Calculated properties

Within r²SCAN, Ge3 Mg2 (Pnnm, orthorhombic) is found to have a volume of 21 Å³/atom. HfTi3Al8 (Cm) was studied in PET-OMat-S (machine-learned potential), where its volume equals 16 Å³/atom.